First-principles data

Hf2ZrS3Se3 (space group Cm, no. 8)
functional: HSE06+D3
average distance from Hf to its 6 nearest neighbors: 2.589 Å
average distance from Zr to its 6 nearest neighbors: 2.634 Å

Cu2InAlS2Se2 (space group P1, no. 1), substitutional Pb on the In site (PbIn), 1/4 substitution
functional: DFT-r2SCAN
unit-cell edge length a: 5.562 Å
lattice constant b: 5.578 Å
c: 6.801 Å
average bond length at the dopant site (4 nearest neighbors): 2.752 Å
volume change per atom: 1.615 %

La3MnGaS7 (space group P63), neutral H interstitial, 24-atom cell
functional: DFT-r2SCAN
remark: not the ground state
maximum host-atom displacement: 0.202 Å

GdAg2 (space group I4/mmm, no. 139)
functional: DFT-PBEsol
calculated VBM–CBM gap: 0.00 eV